Calculated properties

When the ALD surface step HCOOH* + F* → HCOO* + HF* on Mo(110) with 10.7 nm⁻² of preadsorbed F (supercell area of 1.12 nm²) is calculated with RPBE//rev-vdW-DF2 (remark: an adsorbed state may be short-lived; the layer rearranges into a higher form than its reference, and a lower one may exist; the layer has a lower arrangement that the search missed), the reverse activation barrier from the separately adsorbed products is 0.51 eV.